DFT results

r2SCAN+rVV10 with PBEsol's Born charges and ε∞ gives Al-substituted rutile TiO₂ (16-f.u. supercell, 2 Al_Ti, 1 oxygen vacancy) (film orientation: (001), biaxial strain: +1%, space group: Cm, configuration: lowest in energy found, axes: ideal rutile with a ≤ b, conditions: single domain, 0 K, fixed strain) (remark: this method missed its lab check; the rutile cell can't hold a distortion that may lower it; functionals disagree on whether it's polar; seems to include a switch that may be irreversible; the cell is polar, so this may be a frozen ferroelectric's response; r2SCAN+rVV10 missed a lab check of how strain shifts anatase's soft mode; undoped rutile TiO2 comes out much too soft) an out-of-plane ΔP at 1 MV/cm (softer polarity) of 25.35 μC/cm2 and an energy density ∫E dP on charging to 1 MV/cm in the softer of the two out-of-plane directions of 5.93 J/cm³.

r2SCAN+rVV10 with PBEsol's Born charges and ε∞ gives rutile-phase TiO₂ doped substitutionally with 1 Al in place of Ti and interstitially with 1 H per 8 formula units ((110) film with in-plane lattice fixed to IrO₂, most favorable arrangement found, P1 symmetry, a ≤ b in the ideal rutile frame, one domain, fixed-cell response at 0 K) (remark: this method missed its lab check; the cell is polar, so this may be a frozen ferroelectric's response; r2SCAN+rVV10 missed a lab check of how strain shifts anatase's soft mode; undoped rutile TiO2 comes out much too soft) an out-of-plane ΔP at 1 MV/cm (softer polarity) of 8.72 μC/cm2 and an energy density ∫E dP on charging to 1 MV/cm in the softer of the two out-of-plane directions of 4.46 J/cm³.